formula; theory; minimum direct band gap Eg (G0W0 on r2SCAN) [eV]; minimum direct gap minus fundamental gap from G0W0 on top of r2SCAN [eV]
hexagonal perovskite rubidium magnesium hydride; G0W0 from r²SCAN; 5.58; 0.33